| formula | space group | system | theory | remark | result |
|---|---|---|---|---|---|
| Sn3GeS4Se4 | P-3m1 | - | rev-vdW-DF2 | - | calculated HOMO-LUMO energy gap ΔEHL 0.188 eV |
| In₃Ga₃PAs₅ | #25 | Va_{In}⁰ (next to 2 As and 2 P), 24-atom cell | GGA-PBEsol | - | calculated HOMO-LUMO energy gap ΔEHL 0.000 eV |
| Ga₅N₂PAs₂ | #8 | - | GGA-PBE | - | calculated HOMO-LUMO energy gap ΔEHL 0.000 eV |
| W₂S₃Te | #156 | Va_{W}⁰ (next to 3 S and 3 Te), 24-atom cell | HSE | doubtful: the step to a band edge, which was taken from another method's bands, may not hold here | calculated HOMO-LUMO energy gap ΔEHL 0.000 eV |
| bismuth aluminum oxide (Bi₃AlO₆) | #146 | Sn_{Bi} (site 3 of 3), 1 in 9 | PBE0@PBE | - | calculated HOMO-LUMO energy gap ΔEHL 1.698 eV; total spin moment ms of the cell 1 μ_B; max. atomic spin moment ms 0.194 μ_B |
| magnesium manganese oxide (Mg₃Mn₂O₅) | #12 | Mn_{Mg}⁰ (site 1 of 2), 30-atom cell | GGA-PBEsol | not the ground state; doubtful: the moment doesn't fit the electron count, so bands are partly filled on this k-mesh | calculated HOMO-LUMO energy gap ΔEHL 0.000 eV |
| Ga₃AlAs₂Bi₂ | #156 | Va_{Ga}⁰ (site 2 of 3), 32-atom cell | PBEsol+D3 | - | calculated HOMO-LUMO energy gap ΔEHL 0.000 eV |
| Ga4TeSe3 | P3m1 | neutral H interstitial, 32-atom cell | PBE+D3 | - | calculated HOMO-LUMO energy gap ΔEHL 0.000 eV |
| Cd₆S₃SeTe₂ | #156 | - | revPBE | - | calculated HOMO-LUMO energy gap ΔEHL 0.178 eV |
| barium lead zirconium oxide (BaPbZr₂O₆) | #38 | Va_{O}⁰ (3-fold site), 30-atom cell | GGA-PBE | doubtful | calculated HOMO-LUMO energy gap ΔEHL 0.760 eV |
| Y-Pt-Ni-Bi compound Y₂PtNiBi₂ | #160 | Au_{Ni}, 1 in 4 | GGA-PBEsol | - | calculated HOMO-LUMO energy gap ΔEHL 0.000 eV |
| Mo₂SSe₃ | #156 | S_{Mo}⁰ (next to 3 S and 3 Se), under -1% of biaxial strain in the (0001) plane, 24-atom cell | PBE+D3(BJ) | doubtful: the moment doesn't fit the electron count, so bands are partly filled on this k-mesh | calculated HOMO-LUMO energy gap ΔEHL 0.000 eV |
| Hf₂TiS₃Se₃ | #156 | As_{S} (site 3 of 3), 8.33% As | PBE+D3(BJ) | - | calculated HOMO-LUMO energy gap ΔEHL 0.000 eV |
| SnGe₄Te₅ | #160 | I_{Te} (site 4 of 5), 20% I | rev-vdW-DF2 | - | calculated HOMO-LUMO energy gap ΔEHL 0.000 eV |
| SnGe2SeTe2 | P3m1 | Sb substituting for Ge (3-fold site), 1 in 8 | r²SCAN | - | calculated HOMO-LUMO energy gap ΔEHL 0.000 eV |
| In₂Al₂PAs₃ | #160 | P_{Al}⁰ (next to 1 As and 3 P), 32-atom cell | revPBE | - | calculated HOMO-LUMO energy gap ΔEHL 0.021 eV |
| Sc4YAlN6 | C2 | C substituting for N (site 1 of 3), 16.7% C | GGA-PBE | - | calculated HOMO-LUMO energy gap ΔEHL 0.000 eV |
| Ga8Te2Se3S3 | P3m1 | Ge substituting for Ga (site 2 of 8), 1 in 24 | PBE+D3(BJ) | - | calculated HOMO-LUMO energy gap ΔEHL 0.000 eV |
| MoSi2-type FeAl2 | I4/mmm | neutral C interstitial, 27-atom cell | GGA-PBE | doubtful: the moment doesn't fit the electron count, so bands are partly filled on this k-mesh | calculated HOMO-LUMO energy gap ΔEHL 0.000 eV |
| trigonal Te | #152 | Bi_{Te}, 1 in 27 | GGA-PBEsol | - | calculated HOMO-LUMO energy gap ΔEHL 0.000 eV |
| gallium aluminum antimonide (Ga₂Al₃Sb₅) | #160 | Oᵢ⁰, 30-atom cell | GGA-PBEsol | - | calculated HOMO-LUMO energy gap ΔEHL 0.000 eV |
| Ge₃SSeTe | #8 | Ge_{Te}⁰, 24-atom cell | GGA-PBEsol | - | calculated HOMO-LUMO energy gap ΔEHL 0.000 eV |
| potassium copper hydride (KCuH₃) | #140 | - | r²SCAN | - | calculated HOMO-LUMO energy gap ΔEHL 0.000 eV |
| In₅As₄Sb | #8 | Pb_{In} (site 1 of 5), 6.67% Pb | GGA-PBEsol | - | calculated HOMO-LUMO energy gap ΔEHL 0.000 eV |
| MgZn5O6 | Cm | Cu substituting for Zn (site 5 of 5), 1 in 15 | revPBE+D3(BJ) | - | calculated HOMO-LUMO energy gap ΔEHL 0.000 eV |
| indium gallium nitride (InGaN₂) | #156 | Va_{Ga}⁰ (site 1 of 2), 32-atom cell | HSE06+D3(BJ) | - | calculated HOMO-LUMO energy gap ΔEHL 0.933 eV; total spin moment ms of the cell 2.998 μ_B; max. atomic spin moment ms 0.591 μ_B |
| ZrSSe | P3m1 | As substituting for Se, 1 in 9 | PBE+D3(BJ) | - | calculated HOMO-LUMO energy gap ΔEHL 0.000 eV |
| mercury zinc oxide (HgZnO₂) | #160 | Cuᵢ⁰, 28-atom cell | PBE+D3 | - | calculated HOMO-LUMO energy gap ΔEHL 0.000 eV |
| In₆PAs₃Sb₂ | #156 | Cd_{In} (site 1 of 6), 1 in 18 | PBE+D3(BJ) | - | calculated HOMO-LUMO energy gap ΔEHL 0.000 eV |
| tungsten molybdenum sulfide (W₃MoS₈) | #25 | S_{W}⁰ (site 1 of 3), 24-atom cell | HSE06@PBE | - | calculated HOMO-LUMO energy gap ΔEHL 0.633 eV |
| GeSi₁₁ | #156 | Sb_{Ge}, 1 in 4 | GFN1-xTB (tight binding) | - | calculated HOMO-LUMO energy gap ΔEHL 0.000 eV |
| Sn₂GeSi₅ | #38 | Va_{Sn}⁰ (next to 4 Si), 32-atom cell | GGA-PBEsol | doubtful: the cell, or its vacuum, may be too small for this result | calculated HOMO-LUMO energy gap ΔEHL 0.000 eV |